Calculated properties

compound  space group  system  functional  remark  result
Na4AuIBrCl  P2/m  -  r2SCAN+D4  doubtful  harmonic mean of the directional hole effective masses 0.791 m0
TaRuCu2  I4/mmm  -  r²SCAN  -  electron-phonon resistivity at 300 K 19.7 μΩ-cm
Zr2AuAs4  P-4m2  on the lattice of Zr2CuAs4  r²SCAN  -  D(E) averaged from about 0.2 eV below to about 0.2 eV above EF 0.228 states/eV per atom
Ag10PtAu  Fmmm  +1.5% biaxial strain parallel to (100)  r²SCAN  -  lowest optical-branch frequency at the BZ center (negative for an imaginary mode) 39.84 cm-1
ordered VS1.5Se0.5  Pm  -  rVV10  -  magnetization M 0.23 μ_B/atom
ordered Ga0.5Al0.5P  R3m  -  mBEEF  -  atomic volume 20.4 A^3/atom
CsZn2  Imma  -  GGA-PBEsol  -  lowest optical-branch frequency at the BZ center (negative for an imaginary mode) -44.66 cm-1
Ba2HfPtO6  Fm-3m  -  PET-OMat-S (machine-learned potential)  -  isotropic aggregate VP 5.662 km/s; shear sound speed (polycrystalline) 3.215 km/s; elastic-constant Debye temperature TD 440.9 K